## PbFCl-type europium oxide chloride
DFT-PBE results
maximum local moment m_max: 6.05 Bohr magnetons
saturation magnetic polarisation Js: 1.28 T
Fermi-level spin polarization magnitude: 100 %
FM stabilisation energy against the most favourable competing order: 8 meV per magnetic atom

## Mn2FeWO6 (manganese iron tungsten oxide) in P1
r²SCAN+U results
maximum local moment m_max: 4.16 Bohr magnetons
saturation magnetic polarisation Js: 0.41 T
FM stabilisation energy against the most favourable competing order: -26 meV per magnetic atom

## MnCrO3 in P-1
r²SCAN+U results
maximum local moment m_max: 3.31 Bohr magnetons
saturation magnetic polarisation Js: 0.00 T
FM stabilisation energy against the most favourable competing order: -32 meV per magnetic atom

## CuLaRaTlO5 in P21
DFT-r2SCAN results
maximum local moment m_max: 0.50 Bohr magnetons
saturation magnetic polarisation Js: 0.00 T
FM stabilisation energy against the most favourable competing order: -80.8 meV per magnetic atom

## Ag3Co2F7 in Cm
r²SCAN+U results
maximum local moment m_max: 2.61 Bohr magnetons
saturation magnetic polarisation Js: 0.00 T
FM stabilisation energy against the most favourable competing order: -4 meV per magnetic atom

## vanadium(IV) bromide in P2/m
r²SCAN+rVV10 results
remark: the magnetic order is undecided
maximum local moment m_max: 1.12 Bohr magnetons
saturation magnetic polarisation Js: 0.08 T
FM stabilisation energy against the most favourable competing order: 1 meV per magnetic atom

## Cr3VCl8 (chromium vanadium chloride) in C2/m
r²SCAN+rVV10 results
maximum local moment m_max: 3.44 Bohr magnetons
saturation magnetic polarisation Js: 0.31 T

## EuPd3B (europium palladium boride) in Pm-3m
DFT-r2SCAN results
maximum local moment m_max: 6.71 Bohr magnetons
saturation magnetic polarisation Js: 0.00 T
Fermi-level spin polarization magnitude: 0.0 %
FM stabilisation energy against the most favourable competing order: -12 meV per magnetic atom

## K2CoC2O6 in P21
r²SCAN+rVV10 results
maximum local moment m_max: 2.57 Bohr magnetons
saturation magnetic polarisation Js: 0.00 T

## AlCrO4H2 in Pm
r²SCAN+U results
maximum local moment m_max: 2.41 Bohr magnetons
saturation magnetic polarisation Js: 0.00 T
FM stabilisation energy against the most favourable competing order: -27 meV per magnetic atom

## CsMnHfF7 (cesium manganese hafnium fluoride) in Amm2
r²SCAN+U results
maximum local moment m_max: 4.24 Bohr magnetons
saturation magnetic polarisation Js: 0.00 T
FM stabilisation energy against the most favourable competing order: -8 meV per magnetic atom

## ilmenite-type sodium manganese trichloride
r²SCAN+U results
remark: the magnetic order is undecided
maximum local moment m_max: 4.50 Bohr magnetons
saturation magnetic polarisation Js: 0.00 T
FM stabilisation energy against the most favourable competing order: 0.0 meV per magnetic atom

## Sr3EuO4 (strontium europium oxide) in Cmmm
DFT-r2SCAN results
maximum local moment m_max: 6.67 Bohr magnetons
saturation magnetic polarisation Js: 0.60 T
Fermi-level spin polarization magnitude: 90 %
FM stabilisation energy against the most favourable competing order: 5 meV per magnetic atom

## cobaltous oxide in P4/nmm
r²SCAN+U+rVV10 results
maximum local moment m_max: 2.50 Bohr magnetons
saturation magnetic polarisation Js: 0.00 T
FM stabilisation energy against the most favourable competing order: -73 meV per magnetic atom
measured: CoO (NaCl type, Fm-3m): ordered moment 3.8 μB (for Co, extrapolated to 0 K)

## ScCrO4H2 in Fdd2
DFT-r2SCAN results
maximum local moment m_max: 2.42 Bohr magnetons
saturation magnetic polarisation Js: 0.00 T
FM stabilisation energy against the most favourable competing order: -6 meV per magnetic atom

## GdNi2Ge2 (gadolinium nickel germanide) in I4/mmm
DFT-r2SCAN results
maximum local moment m_max: 7.12 Bohr magnetons
saturation magnetic polarisation Js: 0.00 T
Fermi-level spin polarization magnitude: 0.0 %
FM stabilisation energy against the most favourable competing order: -8 meV per magnetic atom